When GaBAsSb [Pmm2] ([100] axis strained uniaxially by -1.5%) is calculated with DFT (PBE), the DOS within ~0.2 eV of EF is 0.079 states/eV per atom, the strain energy is 1.681 meV/atom and the uniaxial stress (tension positive) is -1.558 GPa.
When L10 NiFe [P4/mmm] is calculated with DFT (PBEsol), the DOS within ~0.2 eV of EF is 0.635 states/eV per atom, the average electron speed at the Fermi level is 4.596 10⁵ m/s, the near-EF spin polarization is -28.98 %, the GH is 103.4 GPa, the VRH-averaged elastic modulus E is 265.8 GPa and the C11 is 390.0 GPa.
When rock-salt niobium(III) nitride is calculated with rVV10, the DOS within ~0.2 eV of EF is 0.484 states/eV per atom and the average electron speed at the Fermi level is 8.048 10⁵ m/s.
We ran DFT-LDA on ordered CuSe0.5Te0.5 [P-6m2] ([0001] axis strained uniaxially by +1.6%) and found that its DOS within ~0.2 eV of EF is 0.544 states/eV per atom and its average electron speed at the Fermi level is 6.788 10⁵ m/s.
We ran revPBE on Mn2NiAuSb2 [R3m] and found that its DOS within ~0.2 eV of EF is 0.226 states/eV per atom, its near-EF spin polarization is 58.19 % and its maximum local spin moment is 3.973 Bohr magnetons.
When layered perovskite Sr2MoO4 [I4/mmm] (under biaxial strain of -1.5% in the (001) plane) is calculated with vdW-DF, the DOS within ~0.2 eV of EF is 0.291 states/eV per atom.
When CoZnAsBr [R3m] (-2.4% biaxial strain in the (0001) plane) is calculated with DFT (PBE), the DOS within ~0.2 eV of EF is 0.325 states/eV per atom and the average electron speed at the Fermi level is 3.349 10⁵ m/s.
When LiMgPtSn [F-43m] is calculated with WC+SOC, the DOS within ~0.2 eV of EF is 0.270 states/eV per atom and the average electron speed at the Fermi level is 9.305 10⁵ m/s.